Computed values

We ran HSE on a silicon-on-fluorine substitution (SiF) in trigonal YOF (remark: this charge state isn't settled) and found that its Si off-site displacement, q = -1 is 2.00 Å, its Si off-site displacement, q = -2 is 0.76 Å and its Si off-site displacement, q = -3 is 0.77 Å.